- CsRbSn2I6 (space group Imm2): HSEsol enthalpy of formation -0.99 eV per atom
- Ba2Mn3As4 (space group Cmmm): r²SCAN enthalpy of formation -0.98 eV per atom
- Ba2MgPuO6 (space group Fm-3m): r²SCAN enthalpy of formation -3.04 eV per atom; vs experiment: formation enthalpy -2995.8 kJ/mol, or -3.1049 eV/atom (single crystal, 298.15 K)
- Tl4OF2 (space group I-42d): r²SCAN+rVV10 enthalpy of formation -1.29 eV per atom
- RbBeSb (space group C2/m): r²SCAN+rVV10 enthalpy of formation -0.35 eV per atom
- AgHgAsS3 (space group Cc): GGA-PBE enthalpy of formation -0.13 eV per atom
- NaFeBO3 (space group P63/m): r²SCAN+U enthalpy of formation -2.13 eV per atom
- NiMn2I2 (space group P-3m1): r²SCAN+rVV10 enthalpy of formation -0.10 eV per atom
- K3Ba3CrAs4 (space group P6_3mc): r²SCAN enthalpy of formation -0.90 eV per atom
- RuBrCl7 (space group C2): r²SCAN+rVV10 enthalpy of formation -0.46 eV per atom
- Cs2Se (space group Pbca): r²SCAN enthalpy of formation -1.25 eV per atom
- (HClO)(Cl2)·H2O (space group Cm): rev-vdW-DF2 enthalpy of formation -0.57 eV per atom
- ScCoSi (space group Pnma): r²SCAN enthalpy of formation -0.79 eV per atom
- anti-CdCl2-type Cs2O (space group R-3m): r²SCAN+rVV10 enthalpy of formation -1.20 eV per atom; vs experiment: formation enthalpy -82.1 kcal/mol, or -1.19 eV/atom (298 K)
- HfNiP (space group Pnma): GGA-PBE enthalpy of formation -1.06 eV per atom
- Rb2IrF6 (space group P-3m1): GGA-PBE enthalpy of formation -2.19 eV per atom